Simulation summary

GW (G₀W₀@r²SCAN) predicts that MgZn5SSe5 (Pm, monoclinic) has a calculated widest gap near the Fermi level of 2.980 eV and a calculated gap between filled and empty levels of 2.980 eV. PBEsol gives CaZn7O8 (P3m1, trigonal) a calculated widest gap near the Fermi level of 1.017 eV and a calculated gap between filled and empty levels of 1.017 eV. PBEsol+SOC predicts that the (0 0 1) surface of HfPo (Fm-3m, cubic) (5.9 Å film) (remark: doubtful: it includes the strain energy of another functional's geometry) has a surface energy of -0.40 J/m². PBEsol predicts that the (010) surface of Hf5ZrRu6 (Cmmm) (13.6 Å film) has a work function of 4.35 eV.